First-principles data

## trigonal TaHfSSe3 (space group P3m1)
r²SCAN+D3(BJ) results
N(E) within ~0.4 eV of EF: 0.345 states/eV per atom

## trigonal Sn3Ni2IrLa3 (space group P31m), neutral Sn vacancy, 27 atoms per supercell
r²SCAN+SOC results
N(E) within ~0.4 eV of EF: 0.542 states/eV per atom